With DD-r²SCAN, we obtain for In replacing Hf in monoclinic HfO<sub>2</sub> (P2<sub>1</sub>/c, #14) (lowest-energy structure taken separately for each charge) (remark: not checked against measurements) a lowest eigenvalue of the elastic dipole tensor in charge state -1, with the Fermi level at the VBM (positive for lattice expansion) of 2.9 eV, a median eigenvalue of P<sub>ij</sub> for q = -1 and E<sub>F</sub> = E<sub>v</sub> (positive = lattice expansion) of 3.4 eV and a largest elastic dipole eigenvalue at charge -1, Fermi energy at the valence-band maximum (positive if the lattice expands) of 7.7 eV. With r²SCAN, we obtain for a defect pair of N in an interstitial position and C in an interstitial position in Si (lowest-energy structure taken separately for each charge) a lowest eigenvalue of the elastic dipole tensor in charge state -1, with the Fermi level at the VBM (positive for lattice expansion) of -1.8 eV, a median eigenvalue of P<sub>ij</sub> for q = -1 and E<sub>F</sub> = E<sub>v</sub> (positive = lattice expansion) of 4.2 eV and a largest elastic dipole eigenvalue at charge -1, Fermi energy at the valence-band maximum (positive if the lattice expands) of 25.2 eV.